First-principles data

According to DFT (PBE), the (110) surface of B2 CoAl [Pm-3m] (4.0 Å film) has an avg. NN distance rNN of 2.474 angstrom, a z_max − z_min of the slab's atomic positions of 2.220 angstrom and a shortest nearest-neighbor distance of 2.474 angstrom. At the DFT (PBEsol) level, the (001) surface of Fe [Fm-3m] (18.7 Å film) (remark: doubtful) shows an avg. NN distance rNN of 2.365 angstrom, a z_max − z_min of the slab's atomic positions of 16.87 angstrom and a shortest nearest-neighbor distance of 2.326 angstrom. According to r2SCAN meta-GGA, Cr2In(110) [No. 139] (10.6 Å thick layer) has an avg. NN distance rNN of 2.386 angstrom, a z_max − z_min of the slab's atomic positions of 9.412 angstrom and a shortest nearest-neighbor distance of 2.128 angstrom. According to DFT (PBE), the (010) surface of TiSi [Cmmm] (12.6 Å film) has an avg. NN distance rNN of 2.643 angstrom, a z_max − z_min of the slab's atomic positions of 10.64 angstrom and a shortest nearest-neighbor distance of 2.642 angstrom. According to DFT (PBEsol), the (010) surface of Mg2SnO4 [Pbam] (9.8 Å film) has an avg. NN distance rNN of 1.974 angstrom, a z_max − z_min of the slab's atomic positions of 8.194 angstrom and a shortest nearest-neighbor distance of 1.869 angstrom. According to DFT (PBE), Pb2SeTe(11-20) [No. 166] (4.5 Å thick layer) has an avg. NN distance rNN of 2.906 angstrom, a z_max − z_min of the slab's atomic positions of 2.391 angstrom and a shortest nearest-neighbor distance of 2.854 angstrom. At the DFT (PBEsol) level, Pt2Ga3(0001) [No. 164] (5.3 Å thick layer) shows an avg. NN distance rNN of 2.579 angstrom, a z_max − z_min of the slab's atomic positions of 3.475 angstrom and a shortest nearest-neighbor distance of 2.563 angstrom. At the DFT (PBEsol) level, CsInSe3(100) [No. 14] (8.0 Å thick layer) shows an avg. NN distance rNN of 2.716 angstrom, a z_max − z_min of the slab's atomic positions of 6.577 angstrom and a shortest nearest-neighbor distance of 2.414 angstrom. At the DFT (PBE) level, the (010) surface of Al3PAsSb [Imm2] (8.2 Å film) shows an avg. NN distance rNN of 2.454 angstrom, a z_max − z_min of the slab's atomic positions of 6.855 angstrom and a shortest nearest-neighbor distance of 2.354 angstrom. At the PBE+D3(BJ) level, a sheet of TaWSe4 [C2/m] (2 layers) shows an avg. NN distance rNN of 2.553 angstrom, a distance between the outermost atomic planes of 9.758 angstrom and a mean interlayer spacing ⟨d⟩ of 6.334 angstrom. According to DFT (PBE), Ti6CN5(010) [No. 12] (9.0 Å thick layer) has an avg. NN distance rNN of 2.058 angstrom, a z_max − z_min of the slab's atomic positions of 7.466 angstrom and a shortest nearest-neighbor distance of 1.998 angstrom. At the DFT (PBEsol) level, chalcopyrite AgAlSe2(110) [No. 122] (10.4 Å thick layer) shows an avg. NN distance rNN of 2.418 angstrom, a z_max − z_min of the slab's atomic positions of 9.487 angstrom and a shortest nearest-neighbor distance of 2.304 angstrom.